{"formula": "PaVO₄", "sg": "#65", "xc": "r2SCAN shifted to the HSE06 gap", "theoretical E_onset − Eg [eV]": 0.44, "photon energy hν at the 10 per micron onset of direct absorption [eV]": 3.88, "direct absorption coefficient at 589 nm [per μm]": 0.00, "ideal PCE at 0.5 μm absorber thickness (direct transitions only) [%]": 5.6}
{"formula": "Fe₉(PO₄)₈", "sg": "#2", "xc": "r2SCAN+U shifted to the HSE06 gap", "theoretical E_onset − Eg [eV]": 0.40, "photon energy hν at the 10 per micron onset of direct absorption [eV]": 3.12, "direct absorption coefficient at 589 nm [per μm]": 0.77, "ideal PCE at 0.5 μm absorber thickness (direct transitions only) [%]": 15.1}
{"formula": "Sr₂ScMoO₆", "sg": "#14", "xc": "r2SCAN+U shifted to the HSE06 gap", "theoretical E_onset − Eg [eV]": 0.64, "photon energy hν at the 10 per micron onset of direct absorption [eV]": 1.85, "direct absorption coefficient at 589 nm [per μm]": 12, "ideal PCE at 0.5 μm absorber thickness (direct transitions only) [%]": 12.0}
{"formula": "Ti₂Pd₂InBi", "sg": "#122", "xc": "r2SCAN shifted to the HSE06 gap + SOC", "theoretical E_onset − Eg [eV]": 0.33, "photon energy hν at the 10 per micron onset of direct absorption [eV]": 1.27, "direct absorption coefficient at 589 nm [per μm]": 72, "ideal PCE at 0.5 μm absorber thickness (direct transitions only) [%]": 16.2}